DFT results

formula; space group; case; method; remark; result; experiment
C-doped Pca2₁ HfO2 with C substituting on 1.56% of the anion sublattice and compensating O vacancies on 1.56% of O sites; -; cell and ions relaxed to zero stress, Hf32CO62 cell, single-domain state, 1 along the long axis, 3 along P measured from the fluorite phase; LDA; not checked against measurements; "elastic stiffness C44 88 GPa; elastic stiffness C55 90 GPa; elastic stiffness C66 125 GPa"; -
OH-terminated amorphous InGaZnO4 (6.9 OH nm⁻²); -; band of the N-H stretch of hydrogen-bonded NH bonded to C and Si (one mode per cell) at the reacting site before the step O-H* + O-SiH2(NHtBu)* → (O)2SiH2* + tBuNH2 (earlier: SiH2(NHtBu)2 binds at O-H and loses NHtBu as tBuNH2), A_cell = 1.2 nm²; r2SCAN+rVV10; "such values missed their lab check in r2SCAN+rVV10; one small patch, and a learned potential made the glass"; "harmonic vibrational wavenumber ν̃ 3323 cm⁻¹; harmonic band position after H → D exchange 2429 cm⁻¹"; -
amorphous indium zinc oxide with an atomic In:Zn ratio of 2:1; -; "O atom (bonded to 2 In and 1 Zn; 2.75 Å from the defect) at interstitial H (charge -1; as H on metal; nearest metals Zn at 1.7 Å, In at 2.1 Å, In at 2.2 Å, In at 3.0 Å and In at 3.0 Å)"; LAK on r2SCAN geometries; "such values missed their lab check; a learned potential made the glass; usually not the lowest form at this charge"; nuclear quadrupole coupling constant C_Q of ¹⁷O 4.41 MHz; -
zincblende indium(III) phosphide; F-43m, No. 216; Cu replacing In, overall spin moment 2 μB when the defect charge is 0, 1 μB when it is -1; r2SCAN; this method missed its lab check; "(0/-1) acceptor level above the valence band 0.23 eV; (0/-1) acceptor level below the conduction band 0.80 eV"; InP (F-43m): defect level above the valence band 0.06 eV (for Cu, acceptor)
clean Ge(100)-p(2×2) with buckled dimers; -; reaction SiH(NMe2)3 → SiH(NMe2)2* + NMe2* (dissociative adsorption), lateral cell area of 1.28 nm²; transition-state theory on rev-vdW-DF2//r2SCAN+rVV10; "r2SCAN+rVV10 missed its lab check on barriers; a higher saddle may lie on the way"; "log₁₀ of the first-order rate constant for reaction from the adsorbed state, in s⁻¹, at 100 °C 0.0; log₁₀ of the first-order rate constant for reaction from the adsorbed state, in s⁻¹, at 200 °C 2.7; log₁₀ of the first-order rate constant for reaction from the adsorbed state, in s⁻¹, at 300 °C 4.4; log₁₀ of the first-order rate constant for reaction from the adsorbed state, in s⁻¹, at 400 °C 5.7"; -
breaking of the Hf–O bond of cluster Hf(OH)3–OY(OH)2(H2O) (model of doped or mixed HfO2) by OH⁻ ions in water; -; 3 additional explicit water molecules, 1 M etchant, hydrolysis; r2SCAN-D4/SMD//B3LYP-D4; "this method missed its lab check; includes the metal's uptake of water; the metal may hold too few waters; forms with a further bridge, which can be much lower, were left out"; "ΔGTS relative to the free reactants for Hf–O bond scission at 25 °C -68.5 kJ mol⁻¹; Gibbs free energy change from the separated reactants to the product complex at 25 °C -91.7 kJ mol⁻¹"; -
OH-terminated amorphous SiO2 (4.1 OH nm⁻²); -; "band of the Si-O stretch of O bonded to Hf and Si (the lower in wavenumber of 2 such; one mode per cell) at the reacting site after the step (O)2Hf(NEtMe)2* + H2O → (O)2Hf(NEtMe)(OH)* + HNEtMe (earlier: Hf(NEtMe)4 binds at O-H and loses NEtMe as HNEtMe, then the grafted group loses NEtMe as HNEtMe to another O-H), A_cell = 1.5 nm²"; PBEsol; "one small patch, and a learned potential made the glass; the product may have lower forms"; average interatomic distance in the bonds that stretch 1.612 Å; -
rock salt ZnO with In on 8.33% of the cation sites and compensating vacancies on 4.17% of the cation sites; -; stress-free, one quasi-random Zn42In4O48 cell; r2SCAN+rVV10; -; "mean Bader charge on In atoms 1.93 e; mean Bader charge on Zn atoms 1.33 e; mean Bader charge on O atoms -1.33 e"; -
second intermediate in the aqueous cleavage of the Si-O bond of Si(NH2)2(OH)-OSiH3 (a cluster model of silicon oxynitride) by two HF; -; "3 further explicit waters, etchant at 1 mol/L, its parts already together, associative path; at this point: adduct"; B3LYP-D4/C-PCM; -; "Si–O distance to the leaving group 1.630 Å; interatomic distance between Si and F in the new bond 1.638 Å; angle θ between the newly formed bond and the bond to the leaving group (LG) 116 °"; -
substitutional Si_(1−x)Ti_x (Fd-3m, x = 3.12%, [Ti] = 1.5×10²¹ cm⁻³); -; periodic dopants in charge state q = 0, undoped lattice parameters from r2SCAN, w/o SOC; HSE06 on r2SCAN geometries; "this method missed its lab check; other states lie between the host-like edges"; calculated change in Eg with doping (host-like valence edge to host-like conduction edge) 0.085 eV; -
bare Pnma-NiSi(010) (shortest cell edge along b); -; I atom (bonded to Si of the surface) of reacted HfI4 (split into HfI2 (on Ni and Si), I (on Ni) and I (on Si)), adsorbate coverage of 0.89 per nm²; PBEsol ΔSCF on r2SCAN+rVV10 geometries; "not checked against measurements; the thin slab distorts; the surface is metastable, as it has a lower form; other products may be lower"; BE(I 3d5/2) + Φ(adsorbate-free surface) − BE(I 3d5/2, I bonded to Hf in HfI4 gas) -2.29 eV; -
layered hexagonal (held flat) AlN with C on 4.17% of the anion sites and O on 4.17% of the anion sites; -; no applied stress or strain, modeled with an Al48C2N44O2 cell; r2SCAN+rVV10; -; "effective coordination number of Al 4.7; mean Al bond length 1.946 Å; effective coordination number of N 4.7; mean N bond length 1.945 Å; effective coordination number of O 4.3; mean O bond length 1.980 Å"; -
InP (F-43m) with Sc on 6.25% of the In sites (1.2×10²¹ cm⁻³); -; periodic array of neutral dopants, at the undoped r2SCAN+rVV10 lattice, no spin-orbit coupling; HSE06 on r2SCAN geometries; not checked against measurements; "ΔEV on doping (host-core aligned) -0.141 eV; VBM spectral weight 91 %; Sc-projected weight of the valence-band edge 4.5 %; CBM shift upon doping, with host-core alignment 0.149 eV; unfolded weight at the conduction band edge Ec 95 %; proportion of the CBM wavefunction residing on Sc 0.7 %"; -
Ru(0001) with a quarter monolayer of atomic oxygen adsorbed at hcp hollows in a (2×2) arrangement; -; "C atom (bonded to H and 2 C; one of 5 alike) of intact adsorbed aniline, adsorbate coverage of 0.99 per nm²"; r2SCAN ΔSCF on r2SCAN+rVV10 geometries; not checked against measurements; "core-level C 1s binding-energy shift (relative to C bonded to H and 2 C in gaseous aniline, a mean over 5 such atoms, after adding the adsorbate-free surface's work function) -0.36 eV; initial-state part of the C 1s shift (relative to C bonded to H and 2 C in gaseous aniline, a mean over 5 such atoms, after adding the adsorbate-free surface's work function) 1.42 eV; final-state (screening) part of the C 1s shift (relative to C bonded to H and 2 C in gaseous aniline, a mean over 5 such atoms, after adding the adsorbate-free surface's work function) -1.78 eV"; -
OH-terminated β-Ga2O3(010) with 5.8 terminal and 5.8 bridging hydroxyls per nm²; -; "F atom (bonded to Mo; F-Mo 1.83 Å; one of 2 alike) of intact adsorbed MoF6, adsorbate coverage of 0.73 per nm²"; r2SCAN ΔSCF on r2SCAN+rVV10 geometries; "its lab check passed, but had no case like this; at best metastable, as a reacted form is lower; a bond of the surface opens; less sure, as electrons probably drifted into a level that the hole pulls down"; F 1s core ionization energy (relative to the vacuum level of the surface with no adsorbate, calibrated using one experimental peak) 690.66 eV; -
Ti2CN; I41/amd, No. 141; In replacing Ti, ordered phase of the alloy; r2SCAN; -; "net Bader charge of indium 1.57 e; μ(In) 0 μ_B; Ω_rel 6.8 Å3; shortest In-C interatomic distance 2.22 Å; shortest In-N interatomic distance 2.25 Å"; -
copper dialuminide (CuAl2); I4/mcm, No. 140; Ca replacing Cu, element-rich limits at μi = μi(pure element) or where a vacancy formation energy reaches zero, other compounds neglected; optB86b-vdW on r2SCAN geometries; not checked against measurements; "Ca impurity formation energy in the Cu-rich limit, referenced to bulk Ca 2.62 eV; Ca impurity formation energy in the Al-rich limit, referenced to bulk Ca 2.14 eV"; -
reaction HfH(cyclo[CCHCHCHCH])Cp(NH)Cl* → HfH(cyclo[CCHCHCHCH])CpCl* + NH* on Hf/N-terminated HfN(100); -; -; harmonic transition-state theory on RPBE//rev-vdW-DF2; the barrier may be too low, as DFT didn't follow the whole path; "log10 kf(200 °C) in s⁻¹ -10.4; log10 kf(300 °C) in s⁻¹ -6.4; log10 kf(400 °C) in s⁻¹ -3.5; log10(k_rev/s⁻¹) at 300 °C, per site at unit coverages 4.8"; -
amorphous indium zinc oxide with an atomic In:Zn ratio of 5:1; -; "O atom (neighbours Zn at 1.98 Å (which has 4 O), In at 2.22 Å (5 O), In at 2.27 Å (6 O), In at 2.29 Å (5 O); 2.83 Å from the defect) at interstitial H (charge -1; as H on metal; nearest metals In at 1.7 Å, In at 2.5 Å, In at 3.1 Å, In at 3.3 Å and In at 3.4 Å)"; r2SCAN; "not checked against measurements; a learned potential made the glass; usually not the lowest form at this charge; includes a lasting rearrangement of the glass; without the cell's charged background, about 0.2 eV higher per unit of positive charge; with the core hole its sign may differ"; "initial-state O 1s core-level binding energy shift relative to the O average in the defect-free film 0.08 eV; defect-induced initial-state shift in the O 1s binding energy of the same atom 0.80 eV"; -
rhombohedral yttrium oxyfluoride; R-3m, No. 166; Be replacing Y; DD-RSH-CAM; "the host's gap may be too wide; this method missed its lab check"; "(+1/-1) transition level above the valence band 2.91 eV; (+1/-1) transition level below the conduction band 5.62 eV"; -
AlHI adsorbed on the Al/Cu-terminated (001) surface of η2-CuAl, indexed with b < c < a; -; -; rev-vdW-DF2; this method missed its lab check; formation energy with respect to solid Al and gas-phase HI -1.97 eV; -
NbN; P-6m2; Ca on Nb's site; r2SCAN; "not checked against measurements; a structure wasn't relaxed in its final electronic state"; solution energy of Ca relative to bulk Ca and bulk Nb 2.57 eV; -
H interstitial near the SiO2–Si(001) interface; -; depth of 2.7 Å in amorphous SiO2 from interface 1, 1 O neighbor(s) in charge state +1, 1 Si neighbor(s) in charge state -1; HSE06; "one site in one model; its depth differs with its charge; this method missed its lab check"; effective correlation energy U_eff at charge state 0 -0.96 eV; -
copper (Cu); Fm-3m, No. 225; magnesium impurity atom on the (111) facet, Mg_Cu substitution in the A-step edge row, unreconstructed (557) vicinal with 12.4 Å wide terraces, 1 Mg per 7.6 Å of step; PBEsol; converged only to about 0.04 eV; change in work function (Φ − Φ_clean) -0.21 eV; -